compound	symmetry	case	method	remark	result
O vacancy in amorphous In–Ga–O with a cation ratio In:Ga of 2:1	-	-	r²SCAN	a learned potential made the glass; not checked against measurements; the RPA puts such levels lower in energy; leaves out sites that trap nothing; some of its traps are shallow in r2SCAN, and may ionise in a larger cell	standard deviation over sites of the transition level (+2/0) 0.30 eV; standard deviation over sites of the transition level (+2/0, after any downhill hop at each charge) 0.26 eV; standard deviation over sites of the transition level (+2/0, with both charges kept at one site) 0.33 eV
decomposition of surface-bound OSiO to surface-bound SiO and oxygen adatom on Ru(10-15)	-	-	rev-vdW-DF2	this method missed its lab check	activation barrier from the adsorbed reactant 1.12 eV
chlorinated rutile TiO2(110) surface with 2.6 terminal and 2.6 bridging Cl atoms per nm²	-	etch step *TiCl2 + *O + HF(g) + HF(g) → *TiCl2-F + *O-H + HF(g) (HF splitting its H-F bond over TiCl2 and O, with a second HF as the proton's relay), site with one Ti initially coordinated to four O (1.83, 1.84, 1.96, 2.01 Å) and two Cl (2.47, 2.50 Å), 1.15 nm² surface cell	r²SCAN+rVV10	includes the strain of a crowded layer; other bonds change too; sensitive to the slab's thickness; the product isn't quite the equation's	zero-point correction to the reaction energy (from the separated reactants to the separated products) 0.14 eV
electron-induced dipolar dissociation of gaseous ReO(OH) into ReO⁺ and OH⁻	-	-	r²SCAN-D4//ωB97X-D3(BJ)	not checked against measurements; a ground state's spin is unsure	thermochemical threshold energy at 0 K 11.86 eV
baddeleyite (ZrO2)	-	F_i center	HSE	a lower state may be missing; the guest may have taken a host atom's site; this method missed its lab check	highest stable charge 3 e
nitrided SiO2 on Si(001)	-	model's only Si atom bonded to three O and one H in the amorphous SiO2 in a stack	PBEsol on HSE06 geometries	atoms' shifts narrowly missed their lab check; one small model of the interface; the frozen core made Si's shifts 12% too large in test molecules; includes this model's interface dipole	initial-state Si 2p binding-energy shift (relative to the mean line inside the Si) 0.99 eV
CHN4⁻ in water	-	singlet; ligand, in any protonation state: tetrazolate	ωB97M-V/SMD//B3LYP-D4 with no outer waters	-	HOMO energy -9.619 eV; LUMO energy (may be a diffuse state) 1.725 eV; continuum solvation energy -262.4 kJ/mol; dipole moment (about the center of mass) 3.41 D
amorphous In-Ga-Zn-O (In:Ga:Zn = 3:1:2)	-	O atom (bonded to 2 Ga and 1 Zn; 4.00 Å from the defect) at interstitial H (charge +1; as a hydroxyl; nearest metals Zn at 2.2 Å, Ga at 2.5 Å, Ga at 2.8 Å, Zn at 2.8 Å and In at 3.0 Å)	LAK on r²SCAN geometries	such values missed their lab check; a learned potential made the glass	quadrupole coupling C_Q of ¹⁷O 4.34 MHz
PH3 adsorbed on β-Si3N4(0001) with 6.0 OH and 6.0 NH per nm²	-	coverage 0.67 per nm², intact	HSE06-D3//r²SCAN+rVV10	not checked against measurements; the surface is metastable, as it has a lower form	adsorption energy (negative if bound) -0.38 eV
decomposition of surface-bound CH2CHCC to surface-bound CHCHCC and hydrogen adatom on Mo(111)	-	-	rev-vdW-DF2	-	C-H distance in the transition state (breaking bond) 1.72 Å; magnitude of the transition state's imaginary frequency (rigid slab) 675 cm-1; net Bader charge on the adsorbate in the transition state -2.17 e; zero-point correction to the forward barrier -0.13 eV
the reaction cyclo[CH(SiI)CHCHCHCH]* → cyclo[CH(Si)CHCHCHCH]* + I* on Si-terminated TaSi2(10-12)	-	-	rev-vdW-DF2	this method missed its lab check; the barrier may be too low, as DFT didn't follow the whole path	activation barrier from the adsorbed reactant 0.10 eV
hydroxylated monoclinic HfO2(-111), with 2.3 terminal OH and 2.3 bridging OH per nm², after replacing 3.1 OH per nm² by Br	-	reaction OH(surface) + 1/2 Br2(g) → Br(surface) + 1/2 O2(g) + 1/2 H2(g), 1.31 nm² cell	RPBE//r²SCAN+rVV10	not checked against measurements	mean reaction energy (from zero up to this coverage) 1.61 eV
an isolated pair of neutral Zn and Te atoms	-	lowest electronic state found, classical scattering by the repulsive part of the potential, by centre-of-mass energy	scalar-relativistic Hartree-Fock	not checked against measurements	momentum-transfer cross section (at 100 eV) 4.45 Å²; momentum-transfer cross section (at 300 eV) 2.87 Å²; momentum-transfer cross section (at 1000 eV) 1.61 Å²; momentum-transfer cross section (at 3000 eV) 0.842 Å²
fluorinated wz-ZnO(10-10) (11.9 F/nm²) with adsorbed BF3	-	adsorbed without dissociation, 0.75/nm²	r²SCAN+rVV10	the surface is metastable, as it has a lower form	net Bader charge on the adsorbate -0.04 e; vacuum level shift on adsorption 0.28 eV
surface reaction SiBrI(a) → SiI(a) + Br(a) on the Si termination of TiSi(210) (unit cell axes b < c < a)	-	-	r²SCAN+rVV10//rev-vdW-DF2	the same calculation in rev-vdW-DF2 missed its lab check	activation barrier from the adsorbed reactant 0.19 eV
reaction 3 MoBr4(g) + 1/2 Si2Cl6(g) + 15/2 H2(g) → Mo3Si(s) + 12 HBr(g) + 3 HCl(g)	-	-	RPBE//rev-vdW-DF2	this method missed its lab check, putting depositions too far uphill	electronic reaction energy 3.89 eV; reaction free energy with each gas at 1 bar (200 °C) 1.23 eV; reaction free energy with each gas at 1 bar (300 °C) 0.70 eV; reaction free energy with each gas at 1 bar (400 °C) 0.20 eV
decomposition of surface-bound CH3CH2CH2CH2 to surface-bound CH3CH2CH2CH and hydrogen adatom on Rh(111)	-	-	RPBE//rev-vdW-DF2	not checked against measurements	reaction energy (each species adsorbed separately) -0.30 eV
amorphous InGaZnO4 bearing 6.9 OH groups per square nanometer	-	Si atom (in Cl5Si2; bonded to 3 Cl and Si) of reacted Si2Cl6 (split into Cl5Si2 (on O) and Cl (on Ga)), adsorbed at a surface density of 0.86 × 10¹⁴ per cm²	r²SCAN+rVV10	one small patch, and a learned potential made the glass; the surface is metastable, as it has a lower form; other products may be lower	shortest bond length Si-Cl 2.03 Å; longest bond length Si-Cl 2.06 Å; bond length Si-Si 2.36 Å; height above the adsorbate-free surface's top heavy atom 2.6 Å
clean (110) surface of tungsten	-	reaction SiH(NMe2)3 → Si(NMe2)3* + H* (SiH(NMe2)3 = tris(dimethylamino)silane) at a full inhibitor layer of aniline (bound by aniline → C6H6N* + ½ H2; 2.0 per nm²), A = 1.48 nm² per cell	rev-vdW-DF2//r²SCAN+rVV10	not checked against measurements; its electronic state is in doubt	activation barrier (from the adsorbed state) 0.66 eV
I in place of one Ir atom in the top plane of the Ir(111) surface	-	I relaxes off the site	rev-vdW-DF2	this method missed its lab check on pure metals; metastable, as the impurity lies lower away from the site	substitution energy (I taken from gaseous HI minus ½ H2, Ir returned to solid Ir) -0.46 eV; segregation energy (from the like site 4.4 Å deep, negative if this site is favored) -4.73 eV
surface decomposition of Al(C2H5)2I* to Al(C2H5)2* + I* on the Al termination of Al3Ti(110)	-	-	r²SCAN+rVV10//rev-vdW-DF2	the same calculation in rev-vdW-DF2 missed its lab check; the top lies below the separated reactants or products	activation barrier from the adsorbed reactant -0.02 eV; energy of the transition state relative to the gas-phase reactant -1.45 eV
[1-10](115) symmetric tilt grain boundary in C11b-type MoSi2	-	-	GGA-PBEsol	not checked against measurements	work of separation 3.69 J/m²
aqueous conversion of [Ru(C6H5O2)(H2O)4]²⁺ (octahedral, doublet, ligand bound by 1 phenolic O and 1 phenolic OH, protonated at coordinated phenolic O) to [Ru(C6H6O2)(OH)(H2O)4]²⁺ (octahedral, doublet, ligand bound by 1 phenolic OH, protonated at coordinated phenolic O and phenolic O)	-	balanced by liquid water; ligand, in any protonation state: catecholate	r²SCAN-D4/SMD//B3LYP-D4 with no outer waters	not checked against measurements	standard Gibbs energy change at 25 °C 43.2 kJ/mol
gas-phase dissociation Nb(NtBu)(OH)2⁻ → Nb(NtBu)(OH) + OH⁻	-	-	ωB97M-V//ωB97X-D3(BJ)	not checked against measurements; a ground state's spin is unsure	dissociation energy at 0 K 4.45 eV
gas-phase dissociative ionization e⁻ + Mo(CO)2(PMe3) → Mo(CO)2⁺ + PMe3 + 2 e⁻	-	-	ωB97M-V//ωB97X-D3(BJ)	not checked against measurements; far from the other functionals	thermochemical threshold energy at 0 K 8.91 eV
outward diffusion of C at the Ru/Si-terminated CsCl-type RuSi(110) surface	-	1.4 C nm⁻², initial state: lowest-energy site 2.15–4.3 Å deep, final state: lowest-energy site ≤ 2.15 Å deep	RPBE + harmonic transition-state theory on rescaled rev-vdW-DF2 geometries and vibrations	not checked against measurements	log10 of the rate constant in s⁻¹ (200 °C) -6.1; log10 of the rate constant in s⁻¹ (300 °C) -2.8; log10 of the rate constant in s⁻¹ (400 °C) -0.4
amorphous Si2N2O	-	reaction Si-N + NH3 → Si-NH2 + H-N of one molecule with one Si-N bond, at one 1.76 Å bond picked for a low transition state, with the attacked Si bonded to 2 O and 2 N, and the leaving N to 3 Si at angles of 116° and 130° to the bond	transition-state theory on r²SCAN+rVV10	not checked against measurements; a learned potential made the glass; may be several orders of magnitude too high; rough, as the saddle's unstable mode wasn't resolved; no tunnelling or back reaction	log10 of the rate constant in s⁻¹ (once the molecule is beside the bond, 25 °C) 4.0; log10 of the rate per bond in s⁻¹ (in equilibrium with the gas at 1 bar, 25 °C) -4.1
atomic N adsorbed on bare TiN(111), ending in Ti	-	adsorbate surface density 1.08 × 10¹⁸ m⁻²	vdW-DF2	-	shortest bond from adsorbate N to surface Ti 1.96 Å
the reaction CH3CH2CHC* → CH3CHCHC* + H* on Ni(111)	-	-	harmonic transition-state theory on RPBE//rev-vdW-DF2	-	log10 of the forward rate constant in s⁻¹ (200 °C) 3.2; log10 of the forward rate constant in s⁻¹ (300 °C) 4.9; log10 of the forward rate constant in s⁻¹ (400 °C) 6.1; log10 of the backward rate constant in s⁻¹ (300 °C, per site at unit coverages) 7.5
4H-SiC	-	Mo_i center, total spin moment of 1 μB in the +1 charge state and 0 μB in the 0 charge state	DD-r²SCAN	-	transition level above valence band (+1/0) 2.09 eV; transition level below conduction band (+1/0) 1.42 eV
α-Al2O3	R-3c	Y on Al's site, neutral, averaged over directions	PBEsol (partly with r²SCAN force constants) + T-matrix and Boltzmann transport	the same calculation in r2SCAN missed its lab check	threshold defect concentration (lowering the lattice thermal conductivity at 300 K by 10%) 2e+19 cm⁻³; threshold defect concentration (lowering the lattice thermal conductivity at 300 K by 50%) 3.8e+20 cm⁻³
gas-phase reaction W(CO)5(N2) → W(CO)5 + N2	-	-	CCSD(T)//PBE0-D3(BJ)	-	bond dissociation enthalpy at 298 K 94.7 kJ/mol